Calculations on In2Ga4AsP3BiSb [C2] with DFT-r2SCAN yield an average DOS within approximately ±0.4 eV of the Fermi level of 0.053 states/eV per atom, a highest Γ-point phonon frequency of the simulation cell of 328.5 1/cm and an excess enthalpy over a mechanical mixture of C2 In2Ga4AsP3Sb2 and C2 In2Ga4AsP3Bi2 of 1.861 meV/atom.
With DFT-HSE06, we obtain for the silver indium antimonide AgInSb [Ima2] (remark: doubtful: the k-mesh, or the interpolation on it, may be too coarse) an average DOS within approximately ±0.4 eV of the Fermi level of 0.352 states/eV per atom.
With r2SCAN+D4+SOC, we obtain for In2Ga5P3Bi4 [R3m] an average DOS within approximately ±0.4 eV of the Fermi level of 0.076 states/eV per atom.
With DFT-PBEsol, we obtain for the Ca-Ag-Au-In compound Ca6AgAuIn4 [I4/mmm] an average DOS within approximately ±0.4 eV of the Fermi level of 0.522 states/eV per atom, a highest Γ-point phonon frequency of the simulation cell of 196.6 1/cm and an excess enthalpy over a mechanical mixture of P4/mmm Ca3AgIn2 and P4/mmm Ca3AuIn2 of 0.229 meV/atom.
Calculations on the Ta-V compound Ta5V [P2/m] with DFT-HSE06 yield an average DOS within approximately ±0.4 eV of the Fermi level of 1.061 states/eV per atom.
Calculations on AlGaBNAs2 [Cm] with N12 yield an average DOS within approximately ±0.4 eV of the Fermi level of 0.073 states/eV per atom.
Calculations on the Hf-Ir-Au compound Hf4IrAu [P4/mmm] with r2SCAN+SOC yield an average DOS within approximately ±0.4 eV of the Fermi level of 0.532 states/eV per atom.
With DFT (LDA), we obtain for Cu4Mg4As3P [I4mm] an average DOS within approximately ±0.4 eV of the Fermi level of 0.083 states/eV per atom.